Computed values

At the rev-vdW-DF2 level, SiHC(CH3)(NCH3)2 adsorbed on Ni/Si-terminated NiSi(010) (axes b < a < c) shows a Si-H bond length within the adsorbate of 1.51 Å. At the r2SCAN+rVV10 level, a Te-on-Sb substitution in Al₄Sb₃As in P4̄3m, #215 (an ordered alloy) shows a Bader charge of the Te atom (defect charge +1) of -1.45 e. According to r2SCAN, a H–Y defect pair (Hᵢ–Y_{Sn}) in α-SnO (charge 0) (remark: such values missed their lab check) has an initial-state O 1s binding-energy shift from the perfect crystal (mean over 4 atoms 2.9 Å from the defect's centre) of -0.11 eV and an initial-state O 1s binding-energy shift from the perfect crystal (mean over 4 atoms 3.5 Å from the defect's centre) of 0.03 eV. At the r2SCAN level, an In atom (neighbours O at 2.16, 2.20, 2.21, 2.22 and 2.49 Å; H at 1.81 Å; nearest metal Ga at 3.02 Å; 1.81 Å from the defect) at an O vacancy with one H 2.1 Å away (charge -1; as H on metal; the missing O was bonded to 1 In and 2 Ga; the metals nearest to the vacant site are Ga at 1.6 Å, Ga at 1.6 Å, In at 2.3 Å, Ga at 3.5 Å and Ga at 3.8 Å) in amorphous mixed oxide of indium, gallium and zinc in the atomic proportions 2:3:1 (remark: such values missed their lab check, which had only other elements; a learned potential made the glass; metals trap two of the electrons, and in HSE06 such forms are almost never as stable as charge +1) shows a quadrupole coupling C_Q of ¹¹⁵In of -304 MHz and a field-gradient asymmetry η of 0.28.